Simulation summary

* orthorhombic Ti3Si (Pmmn, no. 59): r2SCAN shear modulus μ 78.5 GPa, Young's modulus 199 GPa, lateral contraction ratio ν 0.27, density ρ 4.62 g/cm³, bulk modulus of elasticity 143 GPa, universal anisotropy 0.29
* cubic Fr2LiLuCl6 (Fm-3m, no. 225): r2SCAN+rVV10 minimum Lu–Cl interatomic distance 2.58 Å, minimum Li–Cl interatomic distance 2.61 Å, minimum Fr–Cl interatomic distance 3.67 Å
* trigonal W2MoTe4S2 (P3m1, no. 156): r2SCAN+rVV10 reflectance at 450 nm 41 %, reflectance at 550 nm 41 %, reflectance at 633 nm 42 %, reflectance at 650 nm 42 %
* tetragonal VW5Cr4 (P4/mmm, no. 123): r2SCAN reflectance at 450 nm 57 %, reflectance at 550 nm 57 %, reflectance at 633 nm 57 %, reflectance at 650 nm 57 %
* orthorhombic Sc6Ru5Ir (Immm, no. 71): r2SCAN plasma frequency 6.72 eV, root-mean-square Fermi velocity 6.79 ×10⁵ m/s, interconnect figure of merit ρλ 8.05 ×10⁻¹⁶ Ω m², ωp,min 6.48 eV, largest principal value of ωp 7.11 eV, resistivity × MFP along the best axis 7.17 ×10⁻¹⁶ Ω m²
* tetragonal Sc2MgGaC (P4/mmm, no. 123): r2SCAN bare intraband plasma frequency ħω_p 4.12 eV, energy of the lowest-lying plasmon 13.31 eV, solar absorptivity of the opaque material 50 %, luminous transmittance T_lum for a 10 nm thin film 37 %, width of the hyperbolic region 0.00 eV, average imaginary part of the interband relative permittivity (800–2500 nm) 18
* triclinic C20H8NiS12 (P-1, no. 2): r2SCAN+rVV10 solar absorptivity of the opaque material 83 %, luminous transmittance T_lum for a 10 nm thin film 86 %, width of the hyperbolic region 0.48 eV, average imaginary part of the interband relative permittivity (800–2500 nm) 1.1
* monoclinic BaPd8P2 (C2/m, no. 12): r2SCAN formation energy -0.59 eV/atom
* monoclinic BaIrSn (C2/m, no. 12): r2SCAN bare intraband plasma frequency ħω_p 2.44 eV, unscreened plasma energy (minimum over polarisation directions) 1.14 eV, energy of the lowest-lying plasmon 11.04 eV, solar absorptivity of the opaque material 52 %, luminous transmittance T_lum for a 10 nm thin film 34 %, width of the hyperbolic region 0.00 eV
* triclinic C10H4I2O3 (P-1, no. 2): HSE06 computed bandgap energy 3.03 eV
* MgWO4 (I41/amd): r2SCAN in-plane electron effective mass m*ab 2.1 m0, electron m* (∥ c) 1.4 m0
* Li3CuHf2Se6 (C2/m): r2SCAN computed bandgap energy 0.68 eV
* triclinic C7H8N6O2S (P-1, no. 2): r2SCAN+rVV10 B/G 2.32, compressional wave velocity 3.97 km s⁻¹, speed of sound (transverse waves) 2.08 km s⁻¹, average sound velocity 2.33 km s⁻¹, Debye temperature θD 323 K, lower limit of lattice thermal conductivity 0.98 W/mK
* monoclinic Na2Mn(SO4)2 (C2/c, no. 15): r2SCAN+U minimum S–O interatomic distance 1.47 Å, minimum Mn–O interatomic distance 2.15 Å, minimum Na–O interatomic distance 2.30 Å
* monoclinic CaBiMnO5 (P2_1/c, no. 14): r2SCAN+U bismuth 6s occupation number per atom 1.7, VBM-referenced center of mass of the occupied Bi 6s partial DOS -8.68 eV, bismuth 6p occupation number per atom 1.3, VBM-referenced center of mass of the occupied Bi 6p partial DOS -3.94 eV, manganese 3d occupation number per atom 4.8, VBM-referenced center of mass of the occupied Mn 3d partial DOS -4.60 eV
* rhombohedral Ga2BiAs (R3m, no. 160): r2SCAN+rVV10 interband contribution to ε2 at 0.5 eV 5.0, interband contribution to ε2 at 0.75 eV 3.4, interband contribution to ε2 at 1 eV 4.3, interband contribution to ε2 at 1.25 eV 8.0, interband contribution to ε2 at 1.5 eV 11, interband contribution to ε2 at 2 eV 13